According to rev-vdW-DF2, an ordered monolayer of the carboxylic acid C5H10O2 (R-COOH → RCOO* + H*, R = butyl, H* on a surface anion) on bare tetragonal SrTiO3(001), SrO-ended (4.95 molecules per nm², 3 per cell) (remark: this kind of calculation missed its lab check; such tilts were far too large) has a mean tilt of the tails from the surface normal of 25 degrees.

According to rev-vdW-DF2, an ordered monolayer of the alcohol C8H18O (R-OH → RO* + H*, R = octyl, H* on a surface anion) on bare monoclinic ZrO$_2$(-111) substrate (4.51 molecules per nm², 2 per cell) (remark: this kind of calculation missed its lab check; such tilts were far too large; protons moved, so the layer isn't quite the equation's product) has a mean tilt of the tails from the surface normal of 41.5 degrees.